Relaxed structures from a DFT study of B on C's site next to S on C's site in SiC (P63mc)

They can include metastable forms and reference structures, such as a clean host or a free molecule. Learned potentials proposed many of the starting structures, and made any amorphous part.

A periodic cell (BC198SSi200, net moment 1 μB), relaxed in DD-r2SCAN (15.1% exact exchange):
400
Lattice="15.3472 0 0 -7.6736 13.291 0 0 0 20.0951" pbc="T T T"
Si 9.209 0.001 -0.001
Si 12.277 0.001 -0.001
Si -1.536 2.659 0
Si 7.674 2.659 -0.001
Si 10.743 2.659 0
Si -3.07 5.316 0
Si -0.001 5.316 -0.001
Si 3.069 5.317 -0.001
Si 6.139 5.316 -0.001
Si 9.209 5.316 -0.001
Si 1.534 7.975 -0.001
Si 4.604 7.975 -0.001
Si 3.069 10.634 -0.001
C 3.066 0.004 1.87
C 6.143 0.003 1.871
C 9.209 0.001 1.882
C 12.276 0.001 1.883
C 15.344 0.002 1.878
C -1.536 2.659 1.883
C 1.532 2.661 1.878
C 4.606 2.66 1.877
C 7.674 2.659 1.882
C 10.743 2.659 1.884
C -3.07 5.316 1.883
C -0.001 5.316 1.882
C 3.069 5.317 1.881
C 6.139 5.317 1.882
C 9.208 5.316 1.882
C -1.535 7.97 1.873
C 1.534 7.975 1.881
C 4.604 7.975 1.881
C 7.673 7.973 1.879
C 10.742 7.969 1.873
C -3.069 10.633 1.872
C 0.004 10.635 1.872
C 3.069 10.634 1.881
C 6.135 10.634 1.878
C 9.203 10.634 1.871
Si -0.001 1.774 2.508
Si 3.069 1.778 2.498
Si 6.14 1.773 2.508
Si 9.208 1.772 2.512
Si 12.277 1.773 2.512
Si -1.535 4.431 2.512
Si 1.533 4.432 2.508
Si 4.604 4.431 2.508
Si 7.673 4.43 2.511
Si 10.743 4.431 2.512
Si -3.07 7.09 2.51
Si -0.001 7.089 2.51
Si 3.068 7.09 2.509
Si 6.138 7.088 2.509
Si 9.209 7.088 2.509
Si -4.609 9.742 2.493
Si -1.527 9.743 2.495
Si 1.534 9.748 2.509
Si 4.602 9.747 2.508
Si 7.668 9.745 2.499
Si -6.14 12.406 2.497
Si -3.067 12.412 2.492
Si -0.001 12.404 2.508
Si 3.068 12.406 2.511
Si 6.137 12.405 2.507
C -0.001 1.773 4.399
C 3.067 1.788 4.384
C 6.14 1.775 4.398
C 9.208 1.773 4.402
C 12.277 1.773 4.402
C -1.535 4.431 4.402
C 1.534 4.434 4.397
C 4.604 4.434 4.397
C 7.673 4.431 4.4
C 10.743 4.43 4.402
C -3.07 7.09 4.401
C 0.001 7.087 4.399
C 3.069 7.09 4.398
C 6.136 7.088 4.399
C 9.206 7.086 4.4
C -4.618 9.738 4.366
C -1.517 9.736 4.366
C 1.537 9.747 4.398
C 4.601 9.746 4.398
C 7.659 9.741 4.386
C -6.141 12.406 4.388
C -3.069 12.422 4.365
C 0 12.404 4.398
C 3.069 12.405 4.401
C 6.136 12.404 4.398
Si 3.073 0.02 4.979
Si 6.138 0 5.017
Si 9.206 -0.001 5.022
Si 12.276 0.001 5.021
Si 15.344 0 5.014
Si -1.535 2.66 5.023
Si 1.533 2.665 5.017
Si 4.606 2.663 5.016
Si 7.673 2.66 5.023
Si 10.742 2.659 5.023
Si -3.07 5.318 5.023
Si 0.001 5.317 5.021
Si 3.069 5.319 5.017
Si 6.138 5.316 5.02
Si 9.207 5.315 5.022
Si -4.605 7.977 5.02
Si -1.532 7.977 5.022
Si 1.534 7.975 5.02
Si 4.602 7.974 5.019
Si 7.67 7.971 5.016
Si -3.06 10.628 4.973
Si -0.001 10.63 5.021
Si 3.068 10.632 5.02
Si 6.132 10.632 5.015
Si 9.194 10.621 4.979
C 3.049 0.048 6.871
C 6.159 0.026 6.904
C 9.212 0.002 6.908
C 12.277 0 6.907
C 15.34 0 6.903
C -1.534 2.658 6.908
C 1.531 2.669 6.901
C 4.603 2.663 6.901
C 7.677 2.666 6.908
C 10.743 2.658 6.908
C 0.005 5.309 6.905
C 3.07 5.321 6.9
C 6.136 5.317 6.905
C 9.204 5.309 6.907
C 12.278 5.312 6.909
C -1.518 7.945 6.908
C 10.728 7.946 6.912
C 1.537 7.974 6.906
C 4.603 7.974 6.905
C 7.669 7.973 6.904
B -3.045 10.619 6.891
C 0.034 10.633 6.907
C 3.078 10.632 6.905
C 6.127 10.631 6.903
C 9.159 10.627 6.875
Si -4.627 11.535 7.262
Si 1.52 0.905 7.519
Si 4.615 0.89 7.519
Si 7.68 0.898 7.533
Si 10.743 0.887 7.534
Si 13.808 0.889 7.534
Si 0.001 3.548 7.539
Si 6.138 3.547 7.538
Si 9.207 3.543 7.535
Si 12.278 3.543 7.535
Si 3.069 3.553 7.53
Si -1.525 6.191 7.532
Si 1.535 6.203 7.533
Si 4.603 6.202 7.533
Si 7.671 6.198 7.531
Si 10.736 6.19 7.534
Si -3.066 8.825 7.532
Si 0 8.861 7.531
Si 3.069 8.86 7.533
Si 6.133 8.858 7.531
Si 9.207 8.853 7.52
Si -1.501 11.535 7.531
Si 1.548 11.517 7.531
Si 4.599 11.519 7.531
Si 7.651 11.519 7.519
C 1.486 0.915 9.406
C 4.652 0.909 9.407
C 7.681 0.889 9.428
C 10.744 0.887 9.426
C 13.808 0.886 9.426
C 9.209 3.542 9.427
C 12.278 3.541 9.427
C 0 3.552 9.43
C 3.07 3.566 9.416
C 6.14 3.552 9.429
C -1.529 6.187 9.426
C 1.534 6.205 9.426
C 4.605 6.205 9.425
C 7.671 6.192 9.424
C 10.741 6.196 9.428
C -3.052 8.808 9.45
C 9.195 8.833 9.426
C 0.004 8.858 9.43
C 3.07 8.861 9.426
C 6.134 8.857 9.426
C -1.481 11.525 9.449
C 1.551 11.522 9.426
C 4.595 11.521 9.425
C 7.638 11.515 9.425
S -4.619 11.582 9.456
Si 9.213 0.003 10.048
Si 12.274 0.003 10.048
Si -1.531 2.662 10.048
Si 7.671 2.662 10.048
Si 10.743 2.658 10.047
Si 0.004 5.312 10.049
Si 3.069 5.324 10.046
Si 6.136 5.313 10.048
Si 9.207 5.31 10.049
Si 12.28 5.31 10.047
Si 1.538 7.971 10.049
Si 4.599 7.97 10.049
Si 3.071 10.631 10.049
Si 6.156 0.006 10.059
Si 15.335 0.007 10.053
Si 1.547 2.678 10.066
Si 4.592 2.676 10.064
Si -1.51 7.939 10.058
Si 7.651 7.944 10.05
Si 10.747 7.955 10.062
Si -2.854 10.507 10.118
Si 8.996 10.511 10.139
Si 0.041 10.629 10.058
Si 6.102 10.626 10.052
Si 3.069 0.462 10.222
C 0 0 11.934
C 6.14 0.005 11.94
C 9.21 -0.001 11.933
C 12.277 -0.001 11.932
C 1.518 2.674 11.949
C 4.622 2.674 11.948
C 7.677 2.658 11.933
C 10.743 2.657 11.932
C 13.81 2.657 11.932
C -3.069 5.314 11.933
C 0.001 5.319 11.935
C 3.07 5.317 11.934
C 6.14 5.32 11.933
C 9.207 5.314 11.933
C -1.525 7.966 11.942
C 1.538 7.974 11.935
C 4.603 7.974 11.934
C 7.668 7.969 11.936
C 10.74 7.967 11.94
C 0.012 10.629 11.943
C 3.071 10.632 11.934
C 6.132 10.63 11.937
C -3.051 10.619 11.953
C 9.187 10.617 11.965
C -4.604 13.287 11.999
Si -0.003 1.781 12.567
Si 3.07 1.801 12.552
Si 6.143 1.782 12.57
Si 9.209 1.773 12.56
Si 12.277 1.773 12.56
Si -1.532 4.429 12.561
Si 1.53 4.436 12.569
Si 4.609 4.436 12.568
Si 7.671 4.429 12.562
Si 10.743 4.428 12.561
Si -3.065 7.081 12.566
Si 0.007 7.083 12.568
Si 3.07 7.086 12.563
Si 6.133 7.084 12.565
Si 9.204 7.081 12.567
Si -4.602 9.732 12.57
Si -1.508 9.73 12.587
Si 1.543 9.743 12.569
Si 4.598 9.743 12.567
Si 7.647 9.729 12.591
Si -6.147 12.407 12.577
Si -3.06 12.406 12.574
Si 0.005 12.405 12.566
Si 3.069 12.404 12.562
Si 6.135 12.405 12.564
C -0.001 1.771 14.455
C 3.07 1.783 14.455
C 6.14 1.772 14.457
C 9.209 1.772 14.45
C 12.278 1.772 14.45
C -1.534 4.43 14.451
C 1.536 4.435 14.457
C 4.604 4.435 14.457
C 7.673 4.43 14.452
C 10.743 4.43 14.451
C -3.069 7.087 14.453
C 0.003 7.087 14.456
C 3.07 7.089 14.453
C 6.138 7.088 14.454
C 9.206 7.088 14.454
C -4.604 9.747 14.452
C -1.529 9.743 14.464
C 1.538 9.745 14.456
C 4.603 9.746 14.454
C 7.667 9.742 14.466
C -6.143 12.403 14.458
C -3.066 12.403 14.457
C 0.002 12.404 14.454
C 3.07 12.404 14.451
C 6.138 12.404 14.452
Si 3.07 0.008 15.069
Si 6.142 0.001 15.076
Si 9.21 0.001 15.072
Si 12.277 0.001 15.072
Si 15.344 0.001 15.077
Si -1.535 2.658 15.073
Si 1.537 2.661 15.074
Si 4.603 2.661 15.075
Si 7.674 2.658 15.073
Si 10.743 2.658 15.072
Si -3.069 5.314 15.073
Si 0.001 5.316 15.076
Si 3.07 5.318 15.077
Si 6.138 5.316 15.075
Si 9.207 5.314 15.073
Si -1.532 7.969 15.079
Si 1.537 7.973 15.076
Si 4.603 7.973 15.075
Si 7.671 7.969 15.08
Si 10.743 7.972 15.074
Si -3.067 10.633 15.077
Si 0.006 10.633 15.078
Si 3.07 10.633 15.075
Si 6.133 10.633 15.079
Si 9.207 10.633 15.077
C 3.069 0.001 16.953
C 6.14 0 16.957
C 9.209 0.001 16.955
C 12.277 0 16.955
C 15.345 0 16.957
C -1.536 2.658 16.956
C 1.533 2.66 16.957
C 4.605 2.66 16.958
C 7.675 2.659 16.956
C 10.743 2.658 16.955
C -3.07 5.315 16.955
C -0.001 5.316 16.957
C 3.069 5.318 16.959
C 6.139 5.317 16.957
C 9.208 5.316 16.955
C -4.604 7.974 16.955
C -1.534 7.973 16.958
C 1.535 7.974 16.958
C 4.604 7.974 16.957
C 7.673 7.973 16.959
C -6.14 10.632 16.956
C -3.069 10.632 16.956
C 0.002 10.633 16.958
C 3.07 10.633 16.957
C 6.137 10.633 16.958
Si 1.534 0.888 17.582
Si 4.604 0.888 17.582
Si 7.675 0.887 17.584
Si 10.743 0.887 17.584
Si 13.811 0.887 17.585
Si -0.001 3.544 17.585
Si 3.069 3.545 17.585
Si 6.14 3.545 17.585
Si 9.209 3.544 17.585
Si 12.277 3.544 17.585
Si -1.535 6.2 17.585
Si 1.534 6.202 17.586
Si 4.604 6.202 17.586
Si 7.674 6.2 17.586
Si 10.743 6.2 17.583
Si -3.069 8.86 17.584
Si 0.001 8.86 17.585
Si 3.069 8.861 17.586
Si 6.138 8.86 17.586
Si 9.208 8.859 17.584
Si -4.604 11.52 17.582
Si -1.534 11.52 17.584
Si 1.536 11.52 17.585
Si 4.603 11.52 17.586
Si 7.672 11.52 17.584
C 1.532 0.887 19.469
C 4.604 0.887 19.47
C 7.676 0.888 19.47
C 10.743 0.887 19.473
C 13.811 0.887 19.473
C -0.002 3.545 19.473
C 3.069 3.545 19.473
C 6.14 3.545 19.473
C 9.209 3.544 19.473
C 12.277 3.544 19.474
C -1.536 6.2 19.471
C 1.534 6.203 19.474
C 4.604 6.203 19.474
C 7.674 6.201 19.473
C 10.743 6.2 19.47
C -3.07 8.86 19.469
C 0 8.861 19.472
C 3.069 8.861 19.474
C 6.138 8.861 19.473
C 9.208 8.86 19.471
C -4.605 11.52 19.468
C -1.534 11.519 19.469
C 1.536 11.521 19.471
C 4.603 11.52 19.473
C 7.671 11.52 19.47
Si -0.002 0.001 20.09
Si 3.068 0.002 20.086
Si 6.141 0.002 20.088
Si 1.533 2.659 20.091
Si 4.605 2.659 20.091
Si -4.604 7.972 20.089
Si -1.535 7.972 20.09
Si 7.674 7.973 20.092
Si -6.141 10.634 20.087
Si -3.069 10.633 20.089
Si 0.002 10.634 20.09
Si 6.137 10.634 20.091

A periodic cell (BC198SSi200, charge -1), relaxed in DD-r2SCAN (15.1% exact exchange):
400
Lattice="15.3472 0 0 -7.6736 13.291 0 0 0 20.0951" pbc="T T T"
Si 9.208 0.001 -0.001
Si 12.277 0.001 -0.001
Si -1.535 2.659 0
Si 7.674 2.659 -0.001
Si 10.743 2.658 0.001
Si -3.07 5.316 0
Si -0.001 5.316 -0.001
Si 3.069 5.316 -0.001
Si 6.139 5.316 0
Si 9.209 5.315 0
Si 1.533 7.975 -0.001
Si 4.604 7.975 -0.001
Si 3.069 10.634 -0.001
C 3.066 0.004 1.869
C 6.143 0.003 1.871
C 9.209 0.001 1.882
C 12.276 0.001 1.882
C 15.345 0.001 1.878
C -1.536 2.659 1.883
C 1.532 2.66 1.877
C 4.605 2.66 1.877
C 7.674 2.659 1.882
C 10.743 2.658 1.884
C -3.07 5.316 1.884
C -0.001 5.316 1.882
C 3.069 5.317 1.881
C 6.139 5.316 1.882
C 9.208 5.315 1.883
C -1.535 7.969 1.873
C 1.534 7.975 1.881
C 4.604 7.975 1.881
C 7.673 7.972 1.879
C 10.742 7.969 1.873
C -3.069 10.632 1.872
C 0.004 10.635 1.872
C 3.069 10.634 1.881
C 6.136 10.633 1.878
C 9.204 10.633 1.871
Si 0 1.773 2.51
Si 3.069 1.777 2.501
Si 6.139 1.772 2.51
Si 9.207 1.772 2.514
Si 12.277 1.773 2.514
Si -1.535 4.43 2.514
Si 1.534 4.431 2.509
Si 4.604 4.43 2.51
Si 7.673 4.43 2.513
Si 10.743 4.43 2.514
Si -3.069 7.089 2.511
Si -0.001 7.088 2.511
Si 3.068 7.09 2.509
Si 6.138 7.087 2.511
Si 9.209 7.087 2.511
Si -4.609 9.742 2.495
Si -1.527 9.742 2.497
Si 1.534 9.747 2.51
Si 4.602 9.747 2.509
Si 7.669 9.745 2.501
Si -6.14 12.406 2.499
Si -3.068 12.411 2.494
Si -0.001 12.404 2.508
Si 3.068 12.405 2.512
Si 6.137 12.405 2.508
C -0.001 1.773 4.399
C 3.067 1.786 4.384
C 6.14 1.775 4.397
C 9.207 1.772 4.403
C 12.278 1.772 4.403
C -1.535 4.43 4.403
C 1.534 4.433 4.396
C 4.604 4.433 4.397
C 7.672 4.43 4.401
C 10.743 4.43 4.403
C -3.07 7.089 4.402
C 0.002 7.085 4.399
C 3.069 7.091 4.396
C 6.136 7.087 4.399
C 9.206 7.086 4.4
C -4.618 9.737 4.367
C -1.516 9.735 4.366
C 1.537 9.746 4.398
C 4.601 9.746 4.397
C 7.66 9.741 4.387
C -6.141 12.405 4.388
C -3.069 12.421 4.364
C 0.001 12.403 4.396
C 3.069 12.405 4.401
C 6.136 12.403 4.396
Si 3.073 0.018 4.988
Si 9.206 -0.001 5.024
Si 12.276 0 5.023
Si 15.344 -0.001 5.015
Si -1.533 2.659 5.027
Si 1.534 2.664 5.022
Si 4.605 2.662 5.021
Si 7.671 2.659 5.027
Si 10.742 2.658 5.026
Si -3.069 5.317 5.026
Si 0.002 5.316 5.025
Si 3.069 5.32 5.017
Si 6.137 5.314 5.024
Si 9.206 5.314 5.025
Si -4.605 7.977 5.023
Si -1.532 7.977 5.024
Si 1.534 7.975 5.022
Si 4.602 7.974 5.021
Si 7.67 7.97 5.019
Si -3.06 10.628 4.978
Si -0.001 10.629 5.023
Si 3.068 10.632 5.022
Si 6.132 10.631 5.017
Si 9.196 10.622 4.986
Si -1.535 13.289 5.018
C 3.049 0.044 6.872
C 6.161 0.024 6.899
C 9.212 0.001 6.908
C 12.277 -0.001 6.907
C -1.532 2.658 6.91
C 1.532 2.667 6.9
C 4.601 2.662 6.901
C 7.675 2.665 6.91
C 10.743 2.657 6.909
C 0.007 5.307 6.907
C 3.07 5.324 6.894
C 6.135 5.315 6.906
C 9.203 5.307 6.908
C 12.279 5.31 6.91
C -1.518 7.943 6.909
C 10.728 7.944 6.912
C 1.537 7.974 6.906
C 4.603 7.974 6.905
C 7.668 7.971 6.905
B -3.046 10.618 6.891
C 0.034 10.632 6.907
C 3.078 10.632 6.905
C 6.127 10.63 6.903
C 9.16 10.625 6.877
C 7.665 13.289 6.898
Si -4.626 11.534 7.291
Si 1.521 0.901 7.527
Si 4.615 0.885 7.527
Si 7.677 0.896 7.536
Si 10.743 0.886 7.536
Si 13.811 0.887 7.537
Si 9.205 3.541 7.539
Si 12.28 3.541 7.539
Si 3.069 3.556 7.533
Si -1.523 6.189 7.535
Si 1.536 6.202 7.535
Si 4.602 6.201 7.535
Si 7.669 6.195 7.534
Si 10.736 6.188 7.536
Si -3.065 8.824 7.535
Si 0 8.86 7.533
Si 3.069 8.86 7.535
Si 6.134 8.857 7.533
Si 9.207 8.852 7.523
Si -1.503 11.535 7.534
Si 1.547 11.517 7.533
Si 4.6 11.518 7.533
Si 7.653 11.518 7.522
Si 0.007 3.544 7.552
Si 6.133 3.543 7.551
C 1.472 0.905 9.394
C 4.666 0.899 9.396
C 7.681 0.887 9.428
C 10.744 0.886 9.427
C 13.808 0.883 9.427
C 0.011 3.548 9.437
C 6.129 3.548 9.436
C 9.207 3.54 9.428
C 12.28 3.539 9.428
C 3.07 3.592 9.404
C -1.527 6.185 9.427
C 1.533 6.209 9.427
C 4.606 6.209 9.426
C 7.669 6.19 9.425
C 10.741 6.192 9.429
C -3.051 8.803 9.45
C 9.193 8.826 9.427
C 0.004 8.858 9.431
C 3.07 8.862 9.427
C 6.134 8.857 9.427
C 1.55 11.521 9.427
C 4.596 11.52 9.426
C 7.639 11.511 9.425
C -1.483 11.521 9.45
S -4.62 11.595 9.47
Si -0.005 0.007 10.05
Si 9.21 0.004 10.048
Si 12.276 0.004 10.049
Si -1.52 2.662 10.048
Si 7.66 2.661 10.048
Si 10.743 2.657 10.047
Si -3.065 5.307 10.047
Si 0.007 5.305 10.05
Si 3.069 5.328 10.045
Si 6.133 5.306 10.048
Si 9.205 5.307 10.048
Si 1.536 7.971 10.049
Si 4.6 7.97 10.05
Si 3.07 10.632 10.049
Si 6.149 0.006 10.056
Si 1.592 2.655 10.09
Si 4.547 2.652 10.088
Si -1.511 7.937 10.058
Si 7.651 7.943 10.051
Si 10.746 7.953 10.061
Si -2.87 10.51 10.11
Si 9.012 10.513 10.132
Si 0.036 10.628 10.058
Si 6.107 10.625 10.052
Si 3.069 0.622 10.284
C 0.002 0.001 11.934
C 6.138 0.005 11.941
C 9.21 -0.001 11.934
C 7.68 2.658 11.934
C 10.743 2.657 11.932
C 13.807 2.656 11.933
C -3.068 5.314 11.933
C -0.001 5.325 11.936
C 3.07 5.319 11.936
C 6.141 5.326 11.935
C 9.207 5.314 11.934
C -1.525 7.966 11.943
C 1.538 7.976 11.937
C 4.603 7.976 11.935
C 7.667 7.969 11.936
C 10.74 7.966 11.94
C 0.012 10.629 11.944
C 3.071 10.633 11.935
C 6.132 10.63 11.938
C 4.604 13.289 11.933
C 1.495 2.693 11.968
C 4.645 2.693 11.967
C -3.049 10.614 11.952
C 9.184 10.612 11.963
C -4.604 13.26 12.012
Si 3.07 1.805 12.485
Si -0.003 1.786 12.569
Si 6.143 1.786 12.572
Si 9.209 1.773 12.558
Si 12.277 1.773 12.557
Si -1.528 4.428 12.559
Si 1.525 4.439 12.574
Si 4.614 4.439 12.573
Si 7.668 4.427 12.56
Si 10.743 4.428 12.559
Si -3.065 7.081 12.564
Si 0.006 7.085 12.566
Si 3.07 7.086 12.562
Si 6.134 7.085 12.563
Si 9.204 7.081 12.565
Si -4.602 9.736 12.566
Si -1.511 9.731 12.582
Si 1.542 9.744 12.568
Si 4.599 9.745 12.566
Si 7.649 9.729 12.586
Si -6.14 12.403 12.574
Si -3.067 12.402 12.571
Si 0.001 12.407 12.563
Si 3.069 12.405 12.561
Si 6.139 12.407 12.562
C 3.07 1.786 14.439
C -0.002 1.77 14.459
C 6.141 1.771 14.461
C 9.209 1.773 14.451
C 12.277 1.772 14.45
C -1.533 4.43 14.452
C 1.536 4.44 14.463
C 4.603 4.44 14.462
C 7.672 4.43 14.452
C 10.743 4.43 14.451
C -3.069 7.087 14.454
C 0.002 7.089 14.457
C 3.07 7.092 14.455
C 6.138 7.089 14.454
C 9.206 7.087 14.454
C -4.604 9.747 14.452
C -1.529 9.743 14.463
C 1.538 9.746 14.457
C 4.603 9.747 14.455
C 7.667 9.742 14.465
C -6.145 12.402 14.46
C -3.063 12.402 14.459
C 0.002 12.404 14.454
C 3.07 12.405 14.452
C 6.137 12.404 14.453
Si -0.002 0.001 15.075
Si 3.07 0.017 15.056
Si 6.141 0.001 15.075
Si 9.209 0.001 15.07
Si 12.277 0.001 15.07
Si -1.533 2.657 15.072
Si 1.544 2.659 15.064
Si 4.596 2.659 15.065
Si 7.672 2.658 15.072
Si 10.743 2.657 15.07
Si -3.068 5.314 15.071
Si 0.003 5.316 15.075
Si 3.07 5.32 15.078
Si 6.137 5.316 15.075
Si 9.207 5.313 15.071
Si -4.604 7.973 15.072
Si -1.532 7.971 15.077
Si 1.537 7.974 15.075
Si 4.603 7.974 15.074
Si 7.67 7.97 15.078
Si -6.14 10.635 15.075
Si -3.067 10.635 15.075
Si 0.005 10.634 15.076
Si 3.07 10.634 15.074
Si 6.134 10.634 15.077
C 3.069 0.002 16.949
C 6.14 0 16.958
C 9.209 0.001 16.955
C 12.277 0.001 16.955
C 15.345 0 16.958
C -1.536 2.659 16.957
C 1.533 2.66 16.955
C 4.605 2.661 16.956
C 7.675 2.659 16.957
C 10.743 2.659 16.955
C -3.07 5.315 16.955
C -0.001 5.317 16.959
C 3.069 5.319 16.962
C 6.14 5.318 16.959
C 9.208 5.316 16.956
C -4.604 7.974 16.955
C -1.535 7.973 16.958
C 1.535 7.975 16.959
C 4.604 7.975 16.958
C 7.673 7.973 16.959
C -6.14 10.631 16.956
C -3.069 10.632 16.956
C 0.001 10.633 16.958
C 3.07 10.633 16.957
C 6.137 10.633 16.958
Si 1.535 0.889 17.579
Si 4.603 0.889 17.579
Si 7.674 0.887 17.583
Si 10.743 0.887 17.583
Si 13.812 0.887 17.584
Si 0 3.544 17.583
Si 3.069 3.544 17.582
Si 6.138 3.544 17.583
Si 9.209 3.544 17.584
Si 12.278 3.544 17.584
Si -1.535 6.2 17.585
Si 1.534 6.202 17.586
Si 4.604 6.202 17.586
Si 7.674 6.201 17.586
Si 10.743 6.201 17.582
Si -3.07 8.86 17.583
Si 0 8.86 17.584
Si 3.069 8.861 17.585
Si 6.138 8.86 17.585
Si 9.208 8.86 17.583
Si -4.604 11.523 17.578
Si -1.534 11.52 17.583
Si 1.536 11.521 17.584
Si 4.603 11.521 17.585
Si 7.673 11.52 17.583
C 1.533 0.887 19.468
C 4.604 0.887 19.469
C 7.676 0.888 19.471
C 10.743 0.887 19.473
C 13.811 0.887 19.473
C -0.002 3.545 19.473
C 3.069 3.545 19.473
C 6.14 3.545 19.473
C 9.209 3.544 19.474
C 12.277 3.544 19.474
C -1.536 6.2 19.472
C 1.533 6.203 19.475
C 4.605 6.203 19.475
C 7.674 6.201 19.474
C 10.743 6.2 19.471
C -3.07 8.859 19.47
C 0 8.86 19.472
C 3.069 8.861 19.474
C 6.139 8.861 19.473
C 9.208 8.86 19.471
C -4.605 11.52 19.467
C -1.534 11.519 19.47
C 1.536 11.521 19.471
C 4.603 11.52 19.473
C 7.672 11.52 19.47
Si -0.001 0.002 20.09
Si 3.068 0.002 20.086
Si 6.141 0.002 20.088
Si 1.533 2.659 20.09
Si 4.605 2.659 20.09
Si -4.604 7.972 20.09
Si -1.536 7.972 20.091
Si 7.674 7.973 20.092
Si -6.14 10.634 20.087
Si -3.07 10.633 20.089
Si 0.001 10.634 20.09
Si 6.138 10.634 20.091
